Simulation summary

formula  space group  system  measured  method  remark  result
zinc-blende hafnium carbide(110) slab  -  5.3-Å-thick slab  HfC (Fm-3m): work function = 3.4 eV  DFT (PBE)  -  work function 3.36 eV
TiB  Pnma  (001) surface, 4.6 Å film  -  DFT (PBE)  -  mean distance to the nearest neighbour 1.970 Å; distance between the film's outermost nuclei 3.337 Å; shortest distance between two atoms 1.752 Å
rutile-type tungsten dioxide(001) slab  -  4.1-Å-thick slab  WO2 (P21/c): work function = 4.95 eV  DFT (PBEsol)  -  work function 3.32 eV
BiSb3Se2Te4  Cm  As dopant on a Te site (site 1 of 4), on 1 of 12 sublattice sites  -  PBE+D3(BJ)  -  lattice constant a 7.260 Å; lattice constant b 4.178 Å; lattice constant c 19.65 Å; mean distance from the doped site to its 3 nearest neighbours 2.756 Å; change in volume per atom -1.941 %
ordered PbS0.5Se0.5(110) slab  P4mm  12.3-Å-thick slab  -  DFT-LDA  -  ionization potential 4.57 eV
nickel(001) slab  -  8.7-Å-thick slab  Ni (Fm-3m): mean surface energy = 2.28 J/m²  CHGNet 0.3.0 (machine-learned potential)  -  surface energy 1.96 J/m²
Hf3SSe5  R3  isolated sheet, layer count 1  -  optB88-vdW  -  energy of formation -1.43 eV per atom
orthorhombic manganese phosphide(001) slab  -  8.8-Å-thick slab  -  DFT (PBE)  -  net moment 0.89 μB per atom
PtSe4Sn  P-3m1  N dopant on a Se site (next to 3 Pt), on 1 of 16 sublattice sites  -  PBE+D3(BJ)  -  substitution energy 3.68 eV
Ru3Ni  Cmc21  (110) surface, 9.0 Å film  -  DFT (PBE)  -  calculated band gap 0.00 eV
gamma-gallium selenide  -  S dopant on a Se site (site 2 of 2), on 1 of 14 sublattice sites  -  DFT-LDA  doubtful: it includes the strain energy of another functional's geometry  substitution energy -0.33 eV
CdNaSb  Pnma  neutral antisite Cd on the Na sublattice, 24-atom host supercell, chemical potentials taken from the elemental phases  -  DFT (PBEsol)  -  defect formation energy 1.48 eV
ZrN  Immm  -  -  rev-vdW-DF2  -  density of states within about 0.4 eV of the Fermi level 0.330 states/eV per atom
Al2GaInO6  R3  Mg dopant on an Al site (site 2 of 2), on 1 of 8 sublattice sites  -  PBE+D3(BJ)  doubtful: it includes the strain energy of another functional's geometry  substitution energy 3.18 eV
InGa3Te2SeS  -  sheet  -  PBE+D3(BJ)  doubtful: it includes the strain energy of another functional's geometry  energy of formation -0.35 eV per atom
211 MAX phase AlCNb2  -  Ga dopant on an Al site, 25% Ga substitution  -  DFT (PBE)  -  lattice constant a 3.121 Å; lattice constant c 13.85 Å; mean distance from the doped site to its 12 nearest neighbours 2.983 Å; change in volume per atom 0.032 %